diamond (C), germanium–carbon defect pair (Ge_C–C_i), charge +1, spin 1/2, about C1 symmetry, nucleus: Ge with 4 C at 1.78 to 1.82 Å, part of the defect, 2.38 Å from the atom with the most spin | r2SCAN on HSE06 geometries (remark: the isotropic part lacks core polarization) | ⁷³Ge Fermi contact hyperfine interaction: 3.68 MHz | b(⁷³Ge) (hyperfine tensor with A∥ = a + 2b): -0.51 MHz
hexagonal gallium nitride (GaN) [P6_3mc], Be_Ga at the perfect basal screw dislocation, Burgers vector 1/3⟨11-20⟩, line along ⟨11-20⟩, core structure: shuffle set, in the middle of a six-membered ring, one defect per 12.7 Å of line | HSE06 on r2SCAN geometries (remark: not checked against measurements) | thermodynamically stable defect charge state at the core, midgap Fermi level: -1 e | stable q (bulk site, E_F − E_V = E_g/2): -1 e | 0/-1 charge-state transition energy at the dislocation core, referenced to the bulk valence band edge: 1.11 eV | (0/-1) transition level above the bulk valence band maximum for the defect in bulk material: 0.35 eV
gas-phase protolysis NbH3Cp2 + HI → NbH3CpI + CpH | ωB97M-V//ωB97X-D3(BJ) (remark: this method missed its lab check on transition metals' reaction enthalpies) | enthalpy change of the reaction at 298 K: 92.7 kJ/mol | ΔG_r at 1 bar and 100 °C: 72.2 kJ/mol | ΔG_r at 1 bar and 200 °C: 67.2 kJ/mol | ΔG_r at 1 bar and 300 °C: 62.3 kJ/mol | ΔG_r at 1 bar and 400 °C: 57.6 kJ/mol
the gas-phase oxidative addition RhCl(CO)2 + HF → RhHClF(CO)2 | PBE0-D3(BJ)//ωB97X-D3(BJ) (remark: the same calculation in ωB97M-V missed its lab check on activation energies) | singlet TS enthalpy relative to isolated reactants (T = 298 K): 57.7 kJ/mol
wurtzite AlN [P63mc], Sc on Al's site next to Zr on Al's site, charge 0, spin 1/2, about C1 symmetry, nucleus: Al with 4 N at 1.84 to 1.91 Å, 5.35 Å from the atom with the most spin | HSE (remark: the isotropic part lacks core polarization) | smallest-magnitude principal value of the ²⁷Al hyperfine tensor: 14.3 MHz | intermediate-magnitude principal component of A(²⁷Al): 14.7 MHz | principal ²⁷Al hyperfine coupling of largest magnitude: 16.7 MHz
aqueous conversion of [Ta(HPO4)(H2PO4)(OH)3]⁻ (octahedral, singlet, ligand bound by 3 phosphoryl O, protonated at phosphoryl O ×3) to [Ta(H2PO4)2(OH)4]⁻ (octahedral, singlet, ligand bound by 2 phosphoryl O, protonated at phosphoryl O ×4), balanced by liquid water; ligand, in any protonation state: phosphate | ωB97M-V/SMD//B3LYP-D4 with 12 explicit outer waters and a learned potential's vibrations (remark: not checked against measurements; unsure by about 10 kJ/mol) | standard Gibbs free energy change at 25 °C: 18.0 kJ/mol
RuO2* dissociation to RuO* + O* on the RuAl(110) surface exposing both Al and Ru | rev-vdW-DF2 | length of the breaking Ru-O bond in the transition state: 3.00 Å | imaginary frequency of the transition state (magnitude, rigid slab): 94 1/cm | Q_ads^TS (Bader, net): -2.26 e | ZPE correction to the forward barrier: -0.02 eV
zinc-blende ZnSe [F-43m], H on Se's site, charge +1, H relaxed off the site, no free-carrier scattering, 1e20 defects/cm³ | HSE06 (partly with r2SCAN force constants) + T-matrix and Boltzmann transport (remark: the same calculation in r2SCAN missed its lab check on dopants that give free carriers; the defect's scattering is probably a little low) | lattice thermal conductivity κ_L at 300 K including only the force-constant perturbation of the defect: 9.11 W/mK